compound & symmetry & system & functional & remark & defect formation energy [eV] \\
\hline
La2NiIn10 & I4/mmm & neutral lanthanum-site vacancy, relative to the pure elements, supercell of 26 atoms & optPBE-vdW & doubtful: it includes the strain energy of another functional's geometry & 1.9 \\